First-principles data

GGA-PBEsol gives Zr4GeC2S (P-6m2, hexagonal) a volume of 15.6 Å³ per atom.

optB88-vdW gives TiFeP (P-62m, hexagonal) a DOS near EF (about ±0.4 eV) of 0.746 states/eV per atom.

r2SCAN meta-GGA gives a RbFeO6I(11-20) slab (P312, trigonal) (7.5 Å thick film) an E_surf of 0.68 J/m2.

r²SCAN+D3(BJ) predicts that a V5Al4(110) slab (I4/mmm, tetragonal) (6.1 Å thick film) (remark: doubtful: it includes the strain energy of another functional's geometry) has an E_surf of 2.22 J/m2.